According to r²SCAN, rhombohedral Sr2BN2Br (space group R-3m) has a net moment of 0.00 μB/atom.

According to r²SCAN, SrCaTb2Co2Ru2Si4 (space group P2221) has an energy of formation of -0.66 eV/atom.

At the r²SCAN level, hexagonal K2MgSn (space group P63/m) (remark: the magnetic order is undecided) shows a largest atomic moment of 0.01 μB, a magnetisation of 0.01 T and a size of the spin polarisation at Fermi level of 11 %.

According to r2SCAN+rVV10, hexagonal La3ZrSb5 (space group P63/mcm) has a density of 7.22 g/cm³, an energy above competing phases of -14 meV/atom, a cohesive energy of 4.85 eV/atom and a states at Fermi level of 0.35 per eV per atom.

At the optB88-vdW level, the (0001) surface of Sb9Te4 (space group R-3m) shows a surface energy of 0.27 J/m2.

According to the study of a defect (r2SCAN, against HSE06's band edges), Cu on Zn's site in Zn2AlVN4 (space group Pc) has a defect's formation energy in mid-gap, under the growth that favours it of 2.32 eV.

According to r²SCAN, orthorhombic CsOs16Si14Sb2 (space group Pmn21) has an elongation of the equilibrium shape of 1.09, a flatness of the equilibrium shape of 5.83, a share of the equilibrium shape on its main form of face of 77 %, a mean surface energy of the equilibrium shape of 0.61 J/m², a formation energy of a 5 nm particle of -0.077 eV per atom and a sphericity of the equilibrium shape of 0.56.

At the LDA level, monoclinic TaW2Co2NiB3 (space group P21/c) shows a density of 13.95 g/cm³, an energy above competing phases of -1 meV/atom and a states at Fermi level of 0.24 per eV per atom.

At the r²SCAN level, hexagonal NaZr4Al3C5Bi2 (space group P-6m2) shows a density of 6.65 g/cm³, an energy above competing phases of 55 meV/atom, a cohesive energy of 5.75 eV/atom and a states at Fermi level of 0.31 per eV per atom.

According to r²SCAN, hexagonal Tl2Te (space group P63/mmc) has a density of 7.98 g/cm³, an energy above competing phases of 22 meV/atom, a cohesive energy of 2.49 eV/atom and a states at Fermi level of 0.02 per eV per atom. In experiments on Tl2Te (C2/c), the cohesive energy is 2.22 eV per atom (heats of formation).

According to r²SCAN, monoclinic Na2MgSnSi4O12 (2 0 -1) (space group C2) has a surface energy of 2.28 J/m2.

At the r2SCAN+rVV10 level, triclinic YB3O6 (space group P-1) shows a density of 3.57 g/cm³ and a cohesive energy of 6.96 eV/atom.

According to r²SCAN, CaLaTaO4F2 (space group P-1) has a net moment of 0.00 μB/atom.

At the r2SCAN+U level, tetragonal Li2MnZrO4 (space group I-4m2) shows an energy of formation of -2.75 eV/atom.

According to r²SCAN, tetragonal BiMgNbO6 (space group P-421m) has an energy of formation of -2.16 eV/atom.

According to r²SCAN, hexagonal V2B5 (0001) (space group P6/mmm) has a work function of 6.51 eV.